Calculations on m-phase Hf₀.₅Zr₀.₅O₂ (P21/c) containing barium at 3.12% and tantalum at 6.25% of all cations (no applied stress, one SQS realization with cell contents Zr₁₅Hf₁₄Ta₂BaO₆₄) with r2SCAN+rVV10 yield a unit-cell angle β of 98.8 ° and a crystal volume per cation-sublattice site of 34.86 Å^3. Calculations on m-phase ZrO₂ (P21/c) containing strontium at 3.12% and niobium at 6.25% of all cations (no applied stress, one SQS realization with cell contents Zr₂₉Nb₂SrO₆₄) with r2SCAN+rVV10 yield a unit-cell angle β of 99.0 ° and a crystal volume per cation-sublattice site of 35.07 Å^3.